{"compound": "Sr3InAlSi2(0 1 0)", "space_group": "Imm2, orthorhombic", "system": "film 9.5 angstroms in thickness", "method": "r²SCAN", "specific surface energy [J/m^2]": 0.86}
{"compound": "Ni2AgCuIn8", "space_group": "P422, tetragonal", "method": "HSE", "density of states within about 0.4 eV of the Fermi energy [states/eV per atom]": 0.370}
{"compound": "CsCaAt3", "space_group": "Cmcm, orthorhombic", "system": "I substitutional on At (I_At) (4-fold site), doped with 8.33% iodine", "method": "r²SCAN0", "calculated maximum gap around the Fermi energy [eV]": 4.720, "calculated E_gap (HOMO-LUMO) [eV]": 4.720}
{"compound": "Rb2SnZn2Te4(0 1 0)", "space_group": "C2/m, monoclinic", "system": "film 6.7 angstroms in thickness", "method": "GGA-PBEsol", "ionization energy [eV]": 3.19}
{"compound": "RhTeBr", "space_group": "P3m1, trigonal", "system": "ultrathin sheet, 3L", "method": "HISS", "calculated Eg (direct) [eV]": 1.844}
{"compound": "ScCo3B2", "space_group": "P6/mmm, hexagonal", "system": "Ta substitutional on Sc (Ta_Sc), 1 of 6 replaced", "method": "PET-MAD-S 1.6 (machine-learned potential)", "substitution energy [eV]": 0.75}
{"compound": "ScZn2Ge", "space_group": "P4/mmm, tetragonal", "method": "r²SCAN+SOC", "density of states within about 0.4 eV of the Fermi energy [states/eV per atom]": 0.282}
{"compound": "TiV2C2", "space_group": "Immm", "method": "GGA-PBEsol", "density of states within about 0.2 eV of the Fermi energy [states/eV per atom]": 0.394, "Hill-averaged shear modulus GH [GPa]": 149.4, "Hill Young's modulus EH [GPa]": 364.7, "Poisson's ratio (Voigt–Reuss–Hill average)": 0.221, "speed of sound (longitudinal, polycrystalline) [km/s]": 8.841, "S-wave velocity of the polycrystalline material [km/s]": 5.294}
{"compound": "ordered Rb0.5K0.5ZnP(11-20)", "space_group": "P-3m1, trigonal", "system": "film 10.1 angstroms in thickness", "method": "GGA-PBEsol", "ionization energy [eV]": 3.79}
{"compound": "Ba2SrAl2As4", "space_group": "C2/m", "system": "(010) surface, 8.3 Å film", "method": "GGA-PBEsol", "work function [eV]": 3.15}
{"compound": "NbVO5", "space_group": "Pmn2_1, orthorhombic", "method": "HISS", "calculated maximum gap around the Fermi energy [eV]": 4.227, "calculated E_gap (HOMO-LUMO) [eV]": 4.227, "Hill-averaged shear modulus GH [GPa]": 52.09, "Hill Young's modulus EH [GPa]": 137.5, "Poisson's ratio (Voigt–Reuss–Hill average)": 0.320}
{"compound": "Ti3Zn2O", "system": "film with its surfaces parallel to the (001) planes, thickness: approx. 8 Å, indexing: ordered cell", "method": "HSE", "density of states within about 0.2 eV of the Fermi energy [states/eV per atom]": 0.434}